orthorhombic Ni$_{2}$PdFe in No. 25, shear strain of +1.5% between the [010] and [100] directions by PET-OMat-S (machine-learned potential) → strain energy 0.971 meV atom⁻¹, shear stress component 1.697 GPa
nevskite (BiSe) in No. 164, -0.8% (0001) biaxial strain by PBE+D3(BJ) → strain energy 0.979 meV atom⁻¹, mean in-plane stress σ$_{∥}$ (positive = tensile) -0.629 GPa
tetragonal TiPbO$_{3}$ in No. 99, under biaxial strain of +3.6% in the (001) plane, other dimensions fixed by vdW-DF-C09 → strain energy 35.32 meV atom⁻¹, mean in-plane stress σ$_{∥}$ (positive = tensile) 11.49 GPa
monoclinic Al$_{2}$B$_{3}$N$_{5}$ in No. 5, under biaxial strain of +3% in the (001) plane, other dimensions fixed by PET-OMAD-S (machine-learned potential) → strain energy 26.97 meV atom⁻¹, mean in-plane stress σ$_{∥}$ (positive = tensile) 18.02 GPa
tetragonal AlGa$_{2}$As$_{3}$ in No. 119, uniaxial strain ε = +1% along [110] by GFN1-xTB (tight binding) → strain energy 0.402 meV atom⁻¹, uniaxial normal stress (compression negative) 0.554 GPa
tetragonal Si$_{2}$CGe in No. 115, uniaxial strain ε = +1% along [110] by LAK → strain energy 0.913 meV atom⁻¹, uniaxial normal stress (compression negative) 2.007 GPa
3C-SiC in No. 216, -1% (001) biaxial strain by SCAN → strain energy 3.138 meV atom⁻¹, mean in-plane stress σ$_{∥}$ (positive = tensile) -4.777 GPa
rutile TiO$_{2}$ in No. 136, uniaxial strain ε = +1% along [100] by Buckingham (force field) → strain energy 0.486 meV atom⁻¹, uniaxial normal stress (compression negative) 1.530 GPa
monoclinic Na$_{2}$Sb$_{2}$TeSe$_{3}$ in No. 6, -1% (001) biaxial strain by PET-OMat-S (machine-learned potential) → strain energy 1.280 meV atom⁻¹, mean in-plane stress σ$_{∥}$ (positive = tensile) -0.724 GPa
rhombohedral GaCuO$_{2}$ in No. 160, +1% [1$\bar{1}$00] uniaxial strain, lateral dimensions fixed by MACE-MPA-0 (machine-learned potential) → strain energy 0.746 meV atom⁻¹, uniaxial normal stress (compression negative) 1.905 GPa
Al2NP in P3m1, +6.75% shear strain between [0001] and [1-100] by GGA-PBEsol → strain energy 9.624 meV atom⁻¹, shear stress component 2.958 GPa
cubic AlP, uniaxial strain ε = -3% along [110] by PET-OMat-S (machine-learned potential) → strain energy 7.838 meV atom⁻¹, uniaxial normal stress (compression negative) -3.992 GPa
tetragonal AlInCu$_{2}$Se$_{4}$ in No. 82, uniaxial strain ε = +3% along [100] by GGA-PBEsol → strain energy 2.822 meV atom⁻¹, uniaxial normal stress (compression negative) 1.391 GPa
Zr3Cu4Ge2 in P-62m, -1% uniaxial strain along [1-100] by PET-MAD-S 1.6 (machine-learned potential) → strain energy 0.755 meV atom⁻¹, uniaxial normal stress (compression negative) -1.504 GPa
rhombohedral Al$_{2}$PAs in No. 160, uniaxial strain ε = -1% along [1$\bar{1}$00] by GFN1-xTB (tight binding) → strain energy 0.616 meV atom⁻¹, uniaxial normal stress (compression negative) -0.913 GPa
monoclinic HfSSe in No. 10, under biaxial strain of +3% in the (100) plane, other dimensions fixed by PBE+D3(BJ) (remark: doubtful) → strain energy 18.72 meV atom⁻¹